formula, system, method, remark, result
N on O's site in amorphous InGaZnO4 of low density (5.24 g/cm³), "at an O site originally bonded to Ga at 1.80 Å, Ga at 1.87 Å, Zn at 1.95 Å", hybrid DFT (HSE06), "a learned potential made the glass; not checked against measurements, and a related check on crystals missed; a single hole may be bound too weakly; one site in one model", effective U of the defect 0.89 eV
hydrogen interstitial near the interface of nitrided SiO2 on polar 4H-SiC surfaces, "1.5 Å into the amorphous SiO2 from interface 1, the Si face, (0001), of 4H-SiC against nitrided SiO2, bonded to 1 C at charge +2, bonded to 1 C at charge -1", DFT (r2SCAN), one site in one model; includes a wider rearrangement of the stack; not converged with the cell's size; the same calculation in HSE06 missed its lab check, effective Hubbard correlation energy U of the defect at charge +1 1.83 eV; effective Hubbard correlation energy U of the defect at charge 0 1.30 eV